First-principles data

α-cristobalite SiO2(101) with 4.9 single silanols per nm², gain peak (mostly the O-H stretch of weakly hydrogen-bonded OH bonded to Si; the lower in wavenumber of 2 such) in the infrared difference spectrum (after less before, reacting groups only, field normal to the surface, 20 cm-1 line width) of the step Hf-O-H* + AlMe3 → Hf-O-AlMe2* + CH4 (earlier: HfCl4 binds at O-H and loses Cl as HCl, then H2O replaces the grafted group's Cl with OH, releasing HCl (three times)), 1.6 nm² cell by r2SCAN+rVV10 (remark: such values missed their lab check in r2SCAN+rVV10; the product may have lower forms) -> band position (harmonic approximation) 3701 cm⁻¹